Computed values

Within r2SCAN+U, Mn2GeO4 [Pnma, No. 62] is found to have an electron density-of-states effective mass of 0.37 m_e, a N_C (300 K) of 5.7e+18 per cm³, an E(next same-spin CB) − E(lowest CB) of 1.41 eV, an effective mass of holes of 4.3 m_e, a hole DOS effective mass of 7.0 m_e and a hole effective density of states (Nv) at room temperature of 4.7e+20 per cm³.

FeP4O11 [P21/c] was studied in r2SCAN+U, where its electron density-of-states effective mass equals 0.63 m_e, its N_C (300 K) equals 1.3e+19 per cm³, its E(next same-spin CB) − E(lowest CB) equals 0.10 eV, its hole DOS effective mass equals 14 m_e, its hole effective density of states (Nv) at room temperature equals 1.3e+21 per cm³ and its VB1–VB2 splitting in the spin channel of the VBM equals 0.01 eV.

Within r2SCAN+rVV10, C12H16FeN2O8 [C2/m, No. 12] is found to have an electron density-of-states effective mass of 2.5 m_e, a N_C (300 K) of 9.7e+19 per cm³, an E(next same-spin CB) − E(lowest CB) of 0.00 eV, a hole DOS effective mass of 17 m_e, a hole effective density of states (Nv) at room temperature of 1.7e+21 per cm³ and a VB1–VB2 splitting in the spin channel of the VBM of 1.23 eV.

Within r2SCAN+rVV10, CsAgPaTe3 [P2_1/m, No. 11] is found to have an electron density-of-states effective mass of 11 m_e, a N_C (300 K) of 8.7e+20 per cm³, an E(next same-spin CB) − E(lowest CB) of 0.04 eV, a hole DOS effective mass of 17 m_e, a hole effective density of states (Nv) at room temperature of 1.8e+21 per cm³ and a VB1–VB2 splitting in the spin channel of the VBM of 0.03 eV.